[MACE-MPA-0 (machine-learned potential)] Y6Sb5Se (C2/m), (010) surface, 6.4 Å film: specific surface energy = 1.06 J/m^2
[r2SCAN] Ag1 Bi1 P2 S6 (P1̄, #2), substitutional As on the S site (AsS) (site 2 of 6), 1 in 24: lattice parameter a = 6.497 angstrom, b = 7.400 angstrom, lattice parameter c = 9.818 angstrom, mean dopant–nearest-neighbour distance = 2.285 angstrom, relative change in volume per atom = 1.453 %
[PBEsol] Co1 Ge1 Hf1 (P6̄2c, #190), neutral Ge antisite on the Co site (GeCo) (next to 3 Ge and 6 Hf), 36-atom cell: DOS within ~0.4 eV of EF = 0.392 states/eV per atom
[r2SCAN] orthorhombic strontium zirconium oxide (Pnma, #62), substitutional Ag on the Zr site (AgZr), 1 in 8: calculated HOMO-LUMO energy gap ΔEHL = 0.000 eV